| Crystal | System | Functional | Remark | Effective two-electron correlation energy (U_eff) [eV] |
|---|---|---|---|---|
| nitrogen substituting for oxygen in amorphous InGaZnO4 with a low density of 4.75 g/cm³ | at an O site originally bonded to Ga at 1.80 Å, Zn at 1.91 Å, Zn at 2.10 Å | HSE06 (relaxed in HSE06) | a learned potential made the glass; not checked against measurements, and a related check on crystals missed; one site in one model | 0.89 |